HSE06+D3(BJ) run on near-interfacial H_i defect in the a-SiO2/single-layer MoS2 heterostructure, 0.4 Å on the monolayer MoS2 side of interface 2, bonded to 1 oxygen at charge +1 but to 1 sulfur at charge -1 (remark: one site in one model; a metastable level; this method missed its lab check) finished: CTL (0/-1) referenced to the VBM of single-layer MoS2 = 1.80 eV, (0/-1) transition level below the conduction band minimum of monolayer MoS2 = 0.32 eV, ε(0/-1) − E_VBM, a-SiO2 = 4.58 eV, trap depth below the conduction band of amorphous SiO2, 0/-1 transition = 2.90 eV
HSE06+D3(BJ) run on an O dangling bond (backed by two Hf) near the interface of amorphous HfO2 on monolayer MoS2, 1.2 Å into the amorphous HfO2 from interface 2 (remark: one site in one model; the defect moves or rebonds away from this site; this method missed its lab check) finished: CTL (+1/-1) referenced to the VBM of single-layer MoS2 = 0.59 eV